Simulation summary

Crystal & Space group & Case & Theory & Remark & Formation energy from the elements [eV per atom] \\
\hline
TiCu$_{3}$Al$_{2}$ & P6$_{3}$/mmc & - & DFT (r2SCAN) & - & -0.28 \\
C$_{26}$H$_{8}$I$_{2}$F$_{14}$N$_{2}$O$_{4}$ & P$\bar{1}$ & - & rVV10 & - & -0.71 \\
TaMoPt$_{8}$ & Cmmm & - & optB88-vdW & doubtful: it includes the strain energy of another functional's geometry & -0.29 \\
Al$_{5}$N$_{3}$PAs & Imm2 & - & DFT (PBEsol) & - & -0.83 \\
C$_{14}$H$_{14}$N$_{4}$O$_{6}$ & P$\bar{1}$ & - & HSE06+D3(BJ) & doubtful: it includes the strain energy of another functional's geometry & -0.39 \\
CdZn$_{3}$SnO$_{6}$ & R3m & - & WC & - & -1.40 \\
InHOSe & P21/m & - & MS2 & - & -0.98 \\
Y$_{3}$Li$_{4}$Ge$_{4}$ & Immm & - & vdW-DF2 & doubtful: it includes the strain energy of another functional's geometry & -0.63 \\
Bi3InS6 & R-3m & R-3m order with 0% unlike pairs & r2SCAN+D3(BJ) & - & -0.54 \\
Ba$_{2}$BiSbO$_{6}$ & Cm & - & DFT (r2SCAN) & - & -2.24 \\
Zn$_{3}$CdS$_{2}$Se$_{2}$ & R$\bar{3}$m & - & MACE-MPA-0 (machine-learned potential) & - & -0.46 \\
Cs$_{2}$LiRhF$_{6}$ & Fm$\bar{3}$m & - & hybrid DFT (HSE06) & - & -2.54 \\
Ca$_{3}$MgO & Pm$\bar{3}$m & - & DFT (r2SCAN) & - & -1.24 \\
HfCr3Al2C2 & P3m1 & - & DFT (r2SCAN) & - & -0.18 \\
SnSi$_{3}$Se$_{8}$ & C2 & - & revTPSS & doubtful: it includes the strain energy of another functional's geometry & -0.43 \\
orthorhombic HfGeW2Si2 & Amm2, no. 38 & - & PET-OMAD-S (machine-learned potential) & - & -0.03 \\
LiScPb2O6 & R3 & - & DFT-LDA & doubtful: it includes the strain energy of another functional's geometry & -2.05 \\
In$_{3}$Ga$_{2}$P$_{2}$As$_{3}$ & Cm & - & SevenNet-0 (machine-learned potential) & - & -0.27 \\
HfZrSiO6 & I4mm & - & MACE-MPA-0 (machine-learned potential) & - & -2.84 \\
Zr2SeS & Ama2 & - & optB88-vdW & doubtful: it includes the strain energy of another functional's geometry & -1.47 \\
Sc2Ni8ZnAu & P-4m2 & - & N12 & - & -0.41 \\
HfCr$_{2}$TiN$_{2}$ & Pm & - & DFT (r2SCAN) & doubtful & -0.87 \\
ZnHg$_{2}$S$_{2}$Se & Cmc2$_{1}$ & - & DFT (PBEsol) & - & -0.36 \\
Y$_{4}$SbTe$_{3}$S & Cm & - & DFT (r2SCAN) & - & -1.76 \\